Calculated properties

According to HSE03, the (110) surface of roquesite (copper indium sulfide) (9.7 Å thick film) has an E_vac − E_VBM of 5.69 eV. In experiments on CuInS2 (I-42d), the ionisation energy is 5.05 eV.

According to DFT (r2SCAN), a thin (111)-oriented layer of copper (roughly 10 angstroms thick) has a vacuum work function of 4.84 eV.

According to optB88-vdW, the (010) tantalum(V) oxide surface in Cmmm (6.6 Å thick film) has a conduction band minimum below the vacuum level of 3.96 eV. When Ta2O5 (phase not stated) is measured, the electron affinity is 3.2 eV.

At the DFT (PBE) level, the (100) surface of TaMn in Cmmm (11.1 Å film) shows a magnetic moment of 0.69 μB per atom.